Calculated properties

Antisite mixing between the sublattices of orthorhombic ScSi (space group Cmcm) (chemical long-range order 0.75 on a scale from 0 for random to 1 for ordered) was studied in r²SCAN on PBEsol geometries (remark: the lattice partly rebuilt itself on relaxing; a cell changed shape, which a film might not allow; not fully relaxed), where its density of states at the Fermi level equals 0.58 states/(eV atom) and its per-atom energy increase over the pristine crystal equals 0.301 eV per atom.
P on In's site next to interstitial H in zinc-blende InP (space group F-43m) (charge +1, C3v symmetry, atom: the defect's P, with 3 P as neighbours) was studied in DFT-r2SCAN (remark: further local modes may be missing), where its highest single-atom vibrational wavenumber with all other atoms frozen equals 292 cm^-1, its Einstein wavenumber along the intermediate principal axis (all other atoms fixed) equals 292 cm^-1 and its Einstein wavenumber along the softest principal axis (all other atoms fixed) equals 271 cm^-1.
the reaction Ti(N(CH3)2)4* → Ti(CH3NCH2)(N(CH3)2)3* + H* on Si-terminated C54-TiSi2(111) precovered with 8.8 Si per nm² (cell cross-section 1.82 nm^2) was studied in harmonic transition-state theory on optB88-vdW//rev-vdW-DF2 (remark: the same calculation in rev-vdW-DF2 missed its lab check on clean surfaces' barriers; the search may have missed a lower arrangement of the layer; may be too fast, as any rise to the separated fragments isn't counted), where its log₁₀ of the forward rate constant k_f (s⁻¹) at 200 °C equals 2.3, its log₁₀ of the forward rate constant k_f (s⁻¹) at 300 °C equals 4.2, its log₁₀ of the forward rate constant k_f (s⁻¹) at 400 °C equals 5.5 and its log10 γ at 300 °C, γ = reaction probability per gas-surface collision equals -1.4.
Within DFT-HSE06, the complex formed by a N monovacancy and Ca incorporated on the Ga sublattice (VN–CaGa) in wurtzite GaN (charge +1, spin 1/2, about Cs symmetry, nucleus: Ga with 4 N at 1.92 to 1.99 Å, 5.31 Å from the atom with the most spin, mean of 2 alike) is found to have a ⁶⁹Ga quadrupolar coupling constant C_Q of 17.7 MHz, a η_Q of 0.55, a spin density integrated over the atom's Voronoi cell of 0.004 electrons, a PAW-sphere s spin population of the atom of 0.001 electrons, a p-projected spin magnetization within the atom's PAW sphere of 0.002 electrons and a N_d↑ − N_d↓ in the atom's PAW sphere of 0.001 electrons.
Within DFT-r2SCAN, an O atom (bonded to 2 Ga and 1 Zn; 3.96 Å from the defect) at interstitial H (charge -1; as a hydroxyl; nearest metals Ga at 2.4 Å, Ga at 2.5 Å, Zn at 2.8 Å, Ga at 2.8 Å and Zn at 3.3 Å) in amorphous Ga-Zn oxide (Ga:Zn = 1:2) (remark: such values missed their lab check; a learned potential made the glass; it may ionize in a larger cell; metals trap two of the electrons, and in HSE06 such forms are almost never as stable as charge +1; includes a lasting rearrangement of the glass) is found to have an electric quadrupole coupling constant C_Q of the O-17 nucleus of 5.22 MHz and an asymmetry parameter η of the electric field gradient tensor of 0.54.
Within RPBE//rev-vdW-DF2, cyclo[C(CF3)CHC(CF3)OSiO]* ring-opening to SiOC(CF3)(CHC(CF3)(O))* over Ir(111) (remark: not checked against measurements) is found to have an energy of reaction with all species adsorbed separately of 0.61 eV.
the ALD surface step MoOF4* + Al* → MoOF3* + AlF* on Mo(110) with 14.3 nm⁻² of preadsorbed Al (cell cross-section 1.12 nm^2) was studied in harmonic transition-state theory on rev-vdW-DF2 (remark: this method missed its lab check on clean surfaces' barriers; an adsorbed state may be short-lived; it may split as it lands; the saddle has no imaginary mode on a rigid slab; may be too fast, as any rise to the separated fragments isn't counted), where its log10 of the forward rate coefficient in s⁻¹ per surface site at 200 °C, for unit coverages of the reactants equals 7.1, its log10 of the forward rate coefficient in s⁻¹ per surface site at 300 °C, for unit coverages of the reactants equals 8.1 and its log10 of the forward rate coefficient in s⁻¹ per surface site at 400 °C, for unit coverages of the reactants equals 8.8.
Within DFT-HSE06, an O vacancy with added H and Cl near the interface of Si4O5N2 on Si(001) (depth in a-Si4O5N2 = 0.3 Å, relative to interface 1) (remark: one site in one model; its depth differs with its charge; not checked against measurements) is found to have an energy released on binding free H and Cl atoms, with the system held at charge 0 throughout of 5.13 eV, a binding energy (positive if bound) relative to a free H atom and a free Cl atom (Fermi level at the VBM of Si) of 5.13 eV, a binding energy (positive if bound) relative to a free H atom and a free Cl atom (Fermi level at mid-gap of Si) of 5.13 eV and a binding energy (positive if bound) relative to a free H atom and a free Cl atom (Fermi level at the CBM of Si) of 5.13 eV.
Within HSE06 on r²SCAN geometries, Mo_Si at the C-core 30° Shockley partial in the basal plane of hexagonal SiC (space group P63mc) (4H polytype, Burgers vector 1/3⟨1-100⟩, line along ⟨11-20⟩, glide plane (0001), core structure: glide set, with its core atoms paired along the line, one defect per 12.3 Å of line) (remark: not checked against measurements) is found to have an ε(0/-1) − E_VBM in the bulk of 3.08 eV.
Within r²SCAN+rVV10//rev-vdW-DF2, the reaction SiCl4* → SiCl3* + Cl* on Si-terminated tetragonal WSi2(112) precovered with 14.5 Si per nm² (1.24 nm² cell) (remark: not checked against measurements; an adsorbed state may be short-lived; the surface itself rearranges; the search may have missed a lower arrangement of the layer) is found to have an energy of reaction with all species adsorbed separately of -1.69 eV.
Within DD-PBE0 on HSE06 geometries, Rh incorporated on the Hf sublattice (RhHf) in monoclinic HfO2 (space group P21/c) (charge -2, spin 1/2, about C1 symmetry, nucleus: O with 3 Hf at 2.10 to 2.21 Å and 1 Rh at 2.18 Å, 2.18 Å from the atom with the most spin) is found to have a Fermi contact hyperfine coupling a_iso of ¹⁷O of -18.0 MHz, a ¹⁷O anisotropic HFCC A_aniso (A∥ = A_iso + 2A_aniso) of -2.12 MHz, a quadrupolar coupling constant χ of oxygen-17 of -2.31 MHz and a spin density integrated over the atom's Voronoi cell of 0.012 electrons.
Within RPBE//rev-vdW-DF2, the reaction Rh(Me-amd)(CO)2* → Rh(Me-amd)(CO)* + CO* on Rh(111) precovered with 1.9 Me-amd per nm² (1.57 nm² cell, Me-amd: N,N'-dimethylacetamidinate) (remark: it binds differently on the clean surface; the top lies below the separated reactants or products) is found to have a TS energy shift, covered minus clean surface, gas-referenced of -0.06 eV.
Within harmonic transition-state theory on rev-vdW-DF2, the reaction RuF5* + Zn* → RuF4* + ZnF* on Ru(0001) precovered with 15.7 Zn per nm² (1.02 nm² cell) (remark: this method missed its lab check on clean surfaces' barriers; an adsorbed state may be short-lived; it may split as it lands; the barrier may be too low, as DFT didn't follow the whole path; no saddle, as the path falls straight to the products; may be too fast, as any rise to the separated fragments isn't counted) is found to have a log10 of the forward rate coefficient in s⁻¹ per surface site at 200 °C, for unit coverages of the reactants of 11.5, a log10 of the forward rate coefficient in s⁻¹ per surface site at 300 °C, for unit coverages of the reactants of 11.6 and a log10 of the forward rate coefficient in s⁻¹ per surface site at 400 °C, for unit coverages of the reactants of 11.7.
Within transition-state theory with Eckart tunneling on CCSD(T)//ωB97X-D3(BJ), the gas-phase proton-transfer reaction NbH2F3 + H2 → NbH3F2 + HF (remark: the same calculation in ωB97M-V missed its lab check on rates; its basis overbinds saddles with such heavy atoms, so the barrier is probably too low) is found to have a log10 of the bimolecular rate constant in cm³/(molecule·s) at 100 °C (high-pressure limit) of -28.6, a log10 of the bimolecular rate constant in cm³/(molecule·s) at 200 °C (high-pressure limit) of -25.1, a log10 of the bimolecular rate constant in cm³/(molecule·s) at 300 °C (high-pressure limit) of -22.8 and a log10 of the bimolecular rate constant in cm³/(molecule·s) at 400 °C (high-pressure limit) of -21.2.
Within DFT-r2SCAN, the complex formed by interstitial O and Si incorporated on the Y sublattice (O_i–Si_Y) in C-type Y2O3 (charge +1, C1 symmetry, local vibrational mode: the highest of 5, mainly a stretch of O-O) (remark: its lab check passed, but had no case like this) is found to have a harmonic vibrational wavenumber of 946 cm^-1, an ω_harm (defect ²⁸Si → ³⁰Si) of 944 cm^-1, a harmonic vibrational frequency with ¹⁸O substituted for ¹⁶O at the defect O atom of 922 cm^-1 and a harmonic wavenumber after ¹⁶O → ¹⁸O isotope substitution at an O site 1.47 Å from the defect O atom of 928 cm^-1.
interstitial hydrogen in amorphous SnO2 (+1 charge, hydroxyl H on an O linked to Sn at 2.07, 2.14 Å, next O at 1.62 Å from H) was studied in DFT-r2SCAN (remark: a learned potential made the glass; this method's wavenumbers just missed their lab check), where its O-H stretching vibration wavenumber without anharmonic correction equals 2970 cm^-1, its oxygen–hydrogen bond length equals 1.003 Å and its H Bader charge equals 0.64 e.